Calculated properties

| Crystal | Symmetry | Case | Functional | Remark | Result |
|---|---|---|---|---|---|
| GaAs | F-43m | ordered alloy with Mg on 1 of 8 Ga sites, neutral Ga7MgAs8 cell of symmetry F-43m, in shear on (111) along [11-2], other stresses relaxed | DFT (PBEsol) | not checked against measurements; earlier instabilities weren't tested | theoretical strength in shear τth (first local maximum of the Cauchy stress) 3.83 GPa; engineering shear strain at peak shear stress 26.2 %; solute-induced relative change in the ideal shear strength (ISS) of the host -24.0 % |
| hexagonal gallium(III) nitride | P63mc | B4 structure, fully relaxed (pure) shear in the (11-20)[0001] system | DFT (PBEsol) | the same calculation in r2SCAN missed its lab check; in r2SCAN an instability sets in before the peak | theoretical strength in shear τth (first local maximum of the Cauchy stress) 26.1 GPa |
| cubic silicon | Fd-3m | under (110)[001] shear, all other stress components relaxed | DFT (PBEsol) | the same calculation in r2SCAN missed its lab check | theoretical strength in shear τth (first local maximum of the Cauchy stress) 15.3 GPa |
| aluminum nitride | P63mc | ordered Sc-for-Al substitution (1 per 4 Al sites), WZ, Al3ScN4 cell, P3m1, net charge 0, full Sc (0001) planes, pure shear on the (10-10)[-12-10] slip system, other σij relaxed | DFT (PBEsol) | not checked against measurements; earlier instabilities weren't tested | theoretical strength in shear τth (first local maximum of the Cauchy stress) 11.9 GPa; engineering shear strain at peak shear stress 19.3 %; solute-induced relative change in the ideal shear strength (ISS) of the host -28.9 % |
| cubic carbon | Fd-3m | shear plane (111), shear direction [11-2], constant isotropic confining pressure 4 GPa, all other stresses relaxed, stress and strain zeroed after pressurization | r2SCAN meta-GGA | not checked against measurements | theoretical strength in shear τth (first local maximum of the Cauchy stress) 98.7 GPa; engineering shear strain at peak shear stress 31.5 % |